DFT results

Crystal, Symmetry, Method, net magnetic moment μ [μB/atom]
hexagonal CuS, -, r2SCAN meta-GGA, 0.00
MgZn2O3, P21, r2SCAN meta-GGA, 0.00
MoCr3H4, P63/mmc, r2SCAN meta-GGA, 0.32
AgCu2SbS4, I-42m, r²SCAN+rVV10, 0.00